The band of the bend of OH bonded to Si (mixed with the Si-O stretch of OH bonded to Si; motion of the slab's own bonds; the higher in wavenumber of 2 such; 2 modes per cell) at the reacting site before the step O-SiMe3* + HfCl4 → O-HfCl3* + SiMe3Cl (earlier: SiMe3(NMe2) binds at O-H and loses NMe2 as HNMe2) on α-cristobalite SiO2(101) with 4.9 single silanols per nm² (1.6 nm² cell) was studied in r2SCAN+rVV10 (remark: such values missed their lab check in r2SCAN+rVV10), where its mean harmonic wavenumber weighted by IR intensity equals 976 cm⁻¹. Within GGA-PBEsol, the band of the bend of GeH bonded to three Si (2 modes per cell) at the reacting site after the step O-H* + HfCl4 → O-HfCl3* + HCl on Si0.5Ge0.5(100), dimers OH-terminated on Si and H-terminated on Ge, alternating sides along the row (1.2 nm² cell) (remark: one random arrangement of the alloy; the product may have lower forms) is found to have a mean harmonic wavenumber weighted by IR intensity of 536 cm⁻¹. Within r²SCAN, a Na substitutional on Ga (NaGa) in wurtzite GaN (P6_3mc, no. 186) (charge -1, Cs but nearly C3v symmetry, local vibrational mode: the 7th highest of 8, mostly of atoms other than the defect's Na, in a phonon gap) (remark: its lab check passed, but had no case like this; a nearby empty level may soften the modes too much) is found to have a harmonic frequency of 499 cm⁻¹. Within HSE06 at r2SCAN's lattice, N on O's site next to Sc on Hf's site in HfO2 (Pca21) (charge +3, at a 3-fold site of O, C1 symmetry, local vibrational mode: the highest of 2) (remark: its lab check passed, but had no case like this) is found to have a harmonic frequency of 1198 cm⁻¹. Within rev-vdW-DF2, the band of the antisymmetric Si-O stretch of O bonded to two Si (one mode per cell) at the reacting site after the step O-H* + SiMe3(NMe2) → O-SiMe3* + HNMe2 on Si(111), with one OH on each top Si atom (1.2 nm² cell) (remark: an idealized termination; the product may have lower forms) is found to have a harmonic vibrational frequency of 1046 cm⁻¹. The band of the bend of NH bonded to two Si (the higher in wavenumber of 2 such; one mode per cell) at the reacting site before the step N-H* + N-Hf(NH2)3* → (N)2Hf(NH2)2* + NH3 (earlier: HfCl4 binds at N-H and loses Cl as HCl, then NH3 replaces the grafted group's Cl with NH2, releasing HCl (three times)) on β-Si3N4(0001) functionalized with NH2 at 6.0/nm² and NH at 6.0/nm² (1.5 nm² cell) was studied in rev-vdW-DF2 (remark: such values missed their lab check in r2SCAN+rVV10), where its harmonic vibrational frequency equals 1253 cm⁻¹. Within rev-vdW-DF2, the band of the bend of OH bonded to two Al (the highest in wavenumber of 4 such; one mode per cell) at the reacting site after the step O-H* + MoCl5 → O-MoCl4* + HCl on hydroxylated α-Al2O3(0001), with 15.3 bridging OH per nm² (1.4 nm² cell) (remark: such values missed their lab check in r2SCAN+rVV10; the product may have lower forms) is found to have a harmonic vibrational frequency of 955 cm⁻¹. Within r2SCAN+rVV10, a loss peak (mostly the O-H stretch of OH bonded to Ga) in the infrared difference spectrum (after less before, reacting groups only, field normal to the surface, 20 cm-1 line width) of the step O-H* + SiMe3(NMe2) → O-SiMe3* + HNMe2 on amorphous InGaZnO4 with 6.9 OH per nm² (1.2 nm² cell) (remark: such values missed their lab check in r2SCAN+rVV10; one small patch, and a learned potential made the glass; the product may have lower forms) is found to have a harmonic vibrational frequency of 3814 cm⁻¹. Within GGA-PBEsol, the vacancy-N pair (VB–NB) in hexagonal BN (at the measured lattice, charge 0, Cs symmetry, local vibrational mode: the only one, mainly a stretch of N-N) (remark: may lie within the host's longitudinal optical band) is found to have a harmonic frequency of 1565 cm⁻¹. The band of the C-H stretch of CH3 bonded to N (the highest in wavenumber of 3 such; 2 modes per cell) at the reacting site after the step SiMe3* → SiMe2* + Me* (earlier: SiMe3(NMe2) dissociates at its bond to NMe2) on clean Ru(0001) (1.0 nm² cell) was studied in rev-vdW-DF2 (remark: such values missed their lab check in r2SCAN+rVV10; the product may have lower forms), where its mean harmonic wavenumber weighted by IR intensity equals 2887 cm⁻¹. Within rev-vdW-DF2, the band of the wag of SiH2 bonded to C and Ge (mixed with the rock of CH3 bonded to Si; Si-C stretch of CH3 bonded to Si; one mode per cell) at the reacting site after the step SiH3CH3(g) → SiH2CH3* + H* (at the two atoms of one dimer (bare Ge and bare Ge)) on bare germanium (001) surface with a 2×1 reconstruction (2.6 nm² cell) (remark: the product may have lower forms) is found to have a harmonic vibrational frequency of 642 cm⁻¹. Within HSE06 at r2SCAN's lattice, the vacancy-Al pair (VO–AlY) in cubic Y2O3 (charge -2, C1 symmetry, local vibrational mode: the highest of 2, mainly a stretch of O-Al) (remark: its lab check passed, but had no case like this; may lie within the host's longitudinal optical band) is found to have a harmonic frequency of 647 cm⁻¹. The band of the in-plane vibration of H bonded to three Rh (the lower in wavenumber of 2 such; one mode per cell) at the reacting site before the step Me* + H* → CH4 (earlier: CH4 dissociates at a bond to H) on clean Rh(111) (1.0 nm² cell) was studied in r2SCAN+rVV10 (remark: such values missed their lab check in r2SCAN+rVV10), where its harmonic vibrational frequency equals 757 cm⁻¹ and its harmonic band position after H → D exchange equals 538 cm⁻¹. Within RPBE at r2SCAN's lattice, the Si-Mg pair (SiGa–MgGa) in zinc-blende GaP (F-43m, no. 216) (charge 0, Cs symmetry, local vibrational mode: the 3rd highest of 4 found about its light atoms) is found to have a harmonic mode frequency ω (64-site supercell, Brillouin zone sampled at one point) of 453 cm⁻¹. Within r²SCAN, the H-N pair (H_i–N_O) in rutile GeO2 (P4_2/mnm, no. 136) (charge +1, Cs symmetry, local vibrational mode: the 2nd highest of 3, a bend or wag of H across its bond to O) is found to have a harmonic frequency of 1279 cm⁻¹, a wavenumber ν̃ in the harmonic approximation for ²H on the defect's H site of 929 cm⁻¹ and a harmonic vibrational frequency with ¹⁸O substituted for ¹⁶O at an O site 0.99 Å from the defect H atom of 1277 cm⁻¹.